Computed values

compound, system, theory, remark, result
"amorphous HfO2 with 6.7 OH per nm², then modified (added HCl: 0.8 per nm²)", "recoil ejection of HfCl from the surface, 20.41 eV recoil of HfCl as a whole along the outward surface normal, 6 Hf-O bonds to the surface, Hf 3.26 Å below the highest atom, 1.19 nm² cell, 0 K, single trajectory, departing fragment = kicked atoms plus any ligands still attached, minus any atoms that broke away", r2SCAN molecular dynamics, "may be off, as the trajectory didn't conserve energy well; a learned potential made the glass", surface-ward force on the departing fragment at 328.33 fs 1.21 eV/Å
initially adsorbate-free Cu(111) slab with H added at an areal density of 27.3 nm⁻², "recoil ejection of Cu from the surface, kick along the outward normal to the Cu atom, which has 9 Cu-Cu and 4 Cu-H bonds to the surface and lies 0.98 Å below the highest atom, 0.66 nm² cell at 0 K, one trajectory after a recoil of 6.027 eV, the departing fragment being the kicked atoms with any ligands that hung on them, less any that have broken away", r2SCAN molecular dynamics, "may be off, as the trajectory didn't conserve energy well", surface-ward force on the departing fragment at 13.58 fs 0.29 eV/Å; surface-ward force on the departing fragment at 24.33 fs 0.63 eV/Å; surface-ward force on the departing fragment at 37.48 fs 1.79 eV/Å; surface-ward force on the departing fragment at 50.68 fs 2.19 eV/Å; surface-ward force on the departing fragment at 66.08 fs 2.02 eV/Å; surface-ward force on the departing fragment at 83.69 fs 1.63 eV/Å
"Si(100)-(2×1), with one F on each dimer atom", "recoil ejection of SiF from the surface, kick 50° from the outward normal at a random open azimuth to the group SiF as a whole, which has 3 Si-Si bonds to the surface and whose Si lies 1.51 Å below the highest atom, 1.18 nm² cell at 0 K, one trajectory after a recoil of 7.925 eV, the departing fragment being the kicked atoms with any ligands that hung on them, less any that have broken away", r2SCAN molecular dynamics, "may be off, as the trajectory didn't conserve energy well", surface-ward force on the departing fragment at 15.67 fs 2.06 eV/Å; surface-ward force on the departing fragment at 31.3 fs 2.63 eV/Å; surface-ward force on the departing fragment at 60.36 fs 0.57 eV/Å; surface-ward force on the departing fragment at 96.18 fs 0.53 eV/Å; surface-ward force on the departing fragment at 148.48 fs -0.74 eV/Å; surface-ward force on the departing fragment at 194.25 fs -1.91 eV/Å
initially clean a-InGaZnO4 carrying 12.0 HCl per square nanometre, "recoil ejection of Ga(OH2) from the surface, 20.41 eV recoil of Ga(OH2) as a whole along the outward surface normal, 4 Ga-O bonds to the surface, Ga 6.90 Å below the highest atom, 1.16 nm² cell, 0 K, single trajectory, departing fragment = kicked atoms plus any ligands still attached, minus any atoms that broke away", r2SCAN molecular dynamics, "may be off, as the trajectory didn't conserve energy well; a learned potential made the glass", surface-ward force on the departing fragment at 8 fs 6.92 eV/Å; surface-ward force on the departing fragment at 16.69 fs 9.35 eV/Å; surface-ward force on the departing fragment at 25.59 fs 5.80 eV/Å; surface-ward force on the departing fragment at 36.77 fs 3.83 eV/Å; surface-ward force on the departing fragment at 50.63 fs 2.86 eV/Å; surface-ward force on the departing fragment at 63.56 fs -0.12 eV/Å
initially adsorbate-free W(110) slab with H added at an areal density of 1.2 nm⁻², "recoil ejection of WH from the surface, WH kicked as a unit along the outward surface normal, shared ligands included, 10 W-W and 2 H-W surface bonds, W 1.10 Å below the topmost atom, 0.85 nm² supercell, T = 0 K, one 10.74 eV recoil trajectory, fragment taken as the kicked atoms with whatever ligands clung to them, less any lost", r2SCAN molecular dynamics, -, surface-ward force on the departing fragment at 16.19 fs 3.42 eV/Å; surface-ward force on the departing fragment at 33.79 fs 3.56 eV/Å; surface-ward force on the departing fragment at 51.39 fs 3.46 eV/Å; surface-ward force on the departing fragment at 73.39 fs 3.51 eV/Å; surface-ward force on the departing fragment at 99.39 fs 2.01 eV/Å; surface-ward force on the departing fragment at 131.92 fs 1.25 eV/Å
"Mo(110), with half a layer of O in threefold hollows (2×1), then modified (added F: 7.2 per nm²)", "recoil ejection of MoO from the surface, kick along the outward normal to the group MoO as a whole with ligands that it shared with its neighbours, which has 10 Mo-Mo, 1 Mo-F, 1 Mo-O and 2 O-Mo bonds to the surface and whose Mo lies 1.42 Å below the highest atom, 1.12 nm² cell at 0 K, one trajectory after a recoil of 15.35 eV, the departing fragment being the kicked atoms with any ligands that hung on them, less any that have broken away", r2SCAN molecular dynamics, -, surface-ward force on the departing fragment at 10.19 fs 9.71 eV/Å; surface-ward force on the departing fragment at 22 fs 3.45 eV/Å; surface-ward force on the departing fragment at 36.86 fs 1.78 eV/Å; surface-ward force on the departing fragment at 50.81 fs 3.05 eV/Å; surface-ward force on the departing fragment at 65.5 fs 3.60 eV/Å; surface-ward force on the departing fragment at 84.01 fs 1.29 eV/Å
"fluorinated monoclinic ZrO2(-111), with 18.0 F per nm²", "recoil ejection of ZrF from the surface, kick along the outward normal to the group ZrF as a whole with ligands that it shared with its neighbours, which has 3 Zr-O, 3 Zr-F and 1 F-Zr bonds to the surface and whose Zr lies 2.30 Å below the highest atom, 1.33 nm² cell at 0 K, one trajectory after a recoil of 17.5 eV, the departing fragment being the kicked atoms with any ligands that hung on them, less any that have broken away", r2SCAN molecular dynamics, "may be off, as the trajectory didn't conserve energy well", surface-ward force on the departing fragment at 94.34 fs 1.66 eV/Å; surface-ward force on the departing fragment at 121.93 fs 1.13 eV/Å; surface-ward force on the departing fragment at 156.41 fs 1.68 eV/Å; surface-ward force on the departing fragment at 216.1 fs -0.17 eV/Å; surface-ward force on the departing fragment at 278.72 fs 0.11 eV/Å; surface-ward force on the departing fragment at 326.72 fs -0.04 eV/Å